[PBEsol] Pt₂AgCu₄ [R3m, rhombohedral], (112̄0)-oriented surface, t_film = 6.7 Å: E_surf = 1.90 J m-2
[AM05] sellaite (magnesium fluoride), (110)-oriented surface, t_film = 16.4 Å: E_surf = 0.68 J m-2